Calculated properties

We ran PBEsol on the (010) surface of In2O3 (Pbcn) (11.1 Å film) and found that its E_vac − E_CBM is 6.14 eV. In experiments on In2O3 (Ia-3), the electron affinity is 4.5 eV.

When the (1 1 0) cubic KBaHgSb surface (F-43m) (8.7 Å film) is calculated with PBEsol, the E_vac − E_CBM is 2.57 eV.

When a (001) slab of PbF3 (about 9 Å thick, with Cl for the outermost F) is calculated with PBEsol, the E_vac − E_CBM is 5.61 eV.

We ran MS0 on the (1 0 0) monoclinic LiAuS2 surface (C2/m) (10.1 Å film) and found that its E_vac − E_CBM is 5.15 eV.